According to optB86b-vdW on r2SCAN geometries, vacancy-assisted cadmium migration in hexagonal Ti2AlC [P6_3/mmc] (Al-site substitutional–vacancy pair, vacancy also on the Al site) (remark: the same calculation in r2SCAN missed its lab check) has an activation energy of diffusion at a fixed vacancy concentration of 0.68 eV.
At the r2SCAN level, Na migration by the vacancy mechanism in RhAl [Pm-3m] (on Rh's site, paired with a vacancy of Rh) (remark: this method missed its lab check; an upper bound) shows an activation energy of diffusion at a fixed vacancy concentration of 3.43 eV.
At the optB86b-vdW on r2SCAN geometries level, vacancy-assisted palladium migration in cubic OsAl [Pm-3m] (Os-site substitutional–vacancy pair, vacancy also on the Os site) (remark: the same calculation in r2SCAN missed its lab check; an upper bound) shows an activation energy of diffusion at a fixed vacancy concentration of 2.75 eV.
According to PBEsol on r2SCAN geometries, vacancy-assisted molybdenum migration in cubic ScAl [Pm-3m] (begun from Mo on an Sc site and an Sc vacancy, lowest pair configuration with Mo relocated to an Al site) (remark: the same calculation in r2SCAN missed its lab check; the whole cell distorts, so it may depend on the cell's size) has an activation energy of diffusion at a fixed vacancy concentration of 1.36 eV.